Simulation summary

Q: What does PBE+U give for K3CoF6 in #225?
A: The magnetization M is 0.4 Bohr magnetons per atom.

Task: estimate the DFT-LDA result for a (001) slab of KFeCl3 in #62 (14.2 Å thick layer).
Answer: magnetization M 0.8 Bohr magnetons per atom

Task: estimate the DFT-LDA result for a (11-20) film of CoPt (about 8 Å thick ({110} on the underlying cubic axes), with Ir for the outermost Co).
Answer: magnetization M 0.8 Bohr magnetons per atom

Q: What does revPBE give for a (0001)-oriented film of Co (≈14-Å-thick layer)?
A: The magnetization M is 1.7 Bohr magnetons per atom.